First-principles data

InGaZnO$_4$ (space group No. 160), neutral nitrogen interstitial defect, 28-atom cell by DFT (PBEsol) → theoretical gap between filled and empty levels 0.000 eV